{"compound": "LuMoO4", "space_group": "C2/c, #15", "method": "r²SCAN with independent particles and HSE06's gap, where absorption reaches 1 per μm", "remark": "by direct transitions alone, 0.44 eV above the indirect gap", "photon energy at which absorption reaches 1 per μm [eV]": 1.95}